DFT results

the reaction RuCl4* → RuCl3* + Cl* on Al-terminated RuAl(100) precovered with 2.8 CH3CH(CH2)CH3 per nm², 1.07 nm² cell by rev-vdW-DF2 => Ru-Cl distance in the transition state (breaking bond) 3.04 Å, magnitude of the transition state's imaginary frequency (rigid slab) 111 cm-1, net Bader charge on the adsorbate in the transition state -2.96 e, zero-point correction to the forward barrier -0.02 eV